K3LuP2 (Ibam) by r2SCAN+rVV10 → DOS effective mass md* of the conduction band 0.41 m_0, conduction band effective density of states Nc at 300 K 6.7e+18 cm^-3, energy separation between the two lowest conduction bands 0.71 eV, effective mass of a hole (m*h) 1.2 m_0, hole density-of-states effective mass 2.0 m_0, effective density of states in the valence band at 300 K 6.8e+19 cm^-3
BaSrZnO3 (Cmcm) by r²SCAN → DOS effective mass md* of the conduction band 0.42 m_0, conduction band effective density of states Nc at 300 K 6.8e+18 cm^-3, energy separation between the two lowest conduction bands 1.12 eV, effective mass of a hole (m*h) 2.9 m_0, hole density-of-states effective mass 4.1 m_0, effective density of states in the valence band at 300 K 2.1e+20 cm^-3
Cl7K2Nb3O5 (No. 15) by r²SCAN → DOS effective mass md* of the conduction band 6.8 m_0, conduction band effective density of states Nc at 300 K 4.5e+20 cm^-3, energy separation between the two lowest conduction bands 0.00 eV, effective mass of a hole (m*h) 4.5 m_0, hole density-of-states effective mass 4.9 m_0, effective density of states in the valence band at 300 K 2.7e+20 cm^-3
CeO6SbV (No. 163) by r2SCAN+U → DOS effective mass md* of the conduction band 25 m_0, conduction band effective density of states Nc at 300 K 3.1e+21 cm^-3, ΔE to next CB (same spin) 0.00 eV, ΔE from CBM to opposite-spin CBM 0.28 eV, effective mass of a hole (m*h) 4.0 m_0, hole density-of-states effective mass 3.5 m_0